Computed values

| Crystal | Case | Method | Bader charge of the Ce atom in charge state +3 [e] | Bader charge of the Ce atom in charge state +2 [e] | Bader charge of the Ce atom in charge state +1 [e] |
|---|---|---|---|---|---|
| ferroelectric LiTaO3 | cerium atom occupying a lithium lattice site (CeLi) | r2SCAN meta-GGA | 2.40 | 2.14 | 2.12 |